tetragonal BaMnBiF [P4/nmm] by r2SCAN+rVV10 → Bader volume averaged over Ba sites 25.8 Å3, Bader volume averaged over Mn sites 17.4 Å3, Bader volume averaged over Bi sites 42.0 Å3, Bader volume averaged over F sites 15.2 Å3
trigonal Rh3SBr7 [P3m1] by r2SCAN+rVV10 → Bader volume averaged over Rh sites 14.6 Å3, Bader volume averaged over S sites 22.1 Å3, Bader volume averaged over Br sites 28.4 Å3
orthorhombic LaRuZn4 [Pmma] by DFT (r2SCAN) → Bader volume averaged over La sites 23.0 Å3, Bader volume averaged over Ru sites 19.5 Å3, Bader volume averaged over Zn sites 16.8 Å3
SrInBi [Pnma] by r2SCAN+rVV10 → Bader volume averaged over Sr sites 22.2 Å3, Bader volume averaged over In sites 31.5 Å3, Bader volume averaged over Bi sites 50.2 Å3